First-principles data

hexagonal Gd3Mn3Cl [P-6m2, no. 187] / PBE / total magnetic moment per atom: 3.18 μB per atom
tetragonal SmBi2O4Br [P4/mmm, no. 123] / r²SCAN+rVV10 (remark: 4f moments left out) / total magnetic moment per atom: 0.00 μB per atom
orthorhombic Cs4Au3PH2 [Amm2, no. 38] / r²SCAN+rVV10 / total magnetic moment per atom: 0.00 μB per atom
orthorhombic NaGaBr2Cl2 [Fmm2, no. 42] / r²SCAN / total magnetic moment per atom: 0.00 μB per atom
TlOF [Fddd] / r²SCAN / total magnetic moment per atom: 0.00 μB per atom
cubic TlAlO2 [P2_13, no. 198] / HSE06 / total magnetic moment per atom: 0.00 μB per atom
orthorhombic ErPdGe [Imm2, no. 44] / PBE (remark: 4f moments left out) / total magnetic moment per atom: 0.00 μB per atom
trigonal Ba2CoTiO6 [P-3m1, no. 164] / r²SCAN+U / total magnetic moment per atom: 0.00 μB per atom
monoclinic barium hexaselenohypodiphosphate [P2_1/c, no. 14] / r²SCAN+rVV10 / total magnetic moment per atom: 0.00 μB per atom
cubic GdPd2Pb [Fm-3m, no. 225] / r²SCAN (remark: the magnetic order is undecided) / total magnetic moment per atom: 0.00 μB per atom
orthorhombic lead chloride iodide [Pnma, no. 62] / r²SCAN / total magnetic moment per atom: 0.00 μB per atom
monoclinic Co4AlP3 [Pc, no. 7] / r²SCAN / total magnetic moment per atom: 0.00 μB per atom
SrAlPbH [P3m1] / HSE06 / total magnetic moment per atom: 0.00 μB per atom
rhombohedral UTi4N5 [R-3m, no. 166] / r²SCAN (remark: the magnetic order is undecided) / total magnetic moment per atom: 0.00 μB per atom
monoclinic Na2CoVO4 [Pc, no. 7] / r²SCAN / total magnetic moment per atom: 0.25 μB per atom
triclinic S2O2Cl5 [P1, no. 1] / r²SCAN+D4 / total magnetic moment per atom: 0.00 μB per atom
CoCrO3 [R3c] / r²SCAN+rVV10 / total magnetic moment per atom: 0.60 μB per atom
orthorhombic Cs3PdSb [Cmcm, no. 63] / r²SCAN / total magnetic moment per atom: 0.00 μB per atom
rhombohedral Na3Cr2O4F [R3m, no. 160] / PBE / total magnetic moment per atom: 0.00 μB per atom
rhombohedral Li2YPd2As2 [R-3m, no. 166] / r²SCAN / total magnetic moment per atom: 0.00 μB per atom
monoclinic Tm4MgS7 [Cm, no. 8] / r²SCAN (remark: 4f moments left out) / total magnetic moment per atom: 0.00 μB per atom
rhombohedral Cs4CdSb2 [R-3m, no. 166] / PBE / total magnetic moment per atom: 0.00 μB per atom
tetragonal Nb5Sb4 [I4/m, no. 87] / r²SCAN / total magnetic moment per atom: 0.00 μB per atom
Ba3WO6 [R-3c] / r²SCAN / total magnetic moment per atom: 0.00 μB per atom